Computed values

rev-vdW-DF2 run on single iridium solute atom on a substitutional site 2.3 Å below the (111) surface of platinum finished: height of Ir above the clean surface's top atoms = -2.30 Å, displacement of Ir from the lattice site = 0.01 Å, distance from Ir to the nearest Pt = 2.77 Å, Bader charge of Ir = 0.20 e, largest displacement of a host atom = 0.03 Å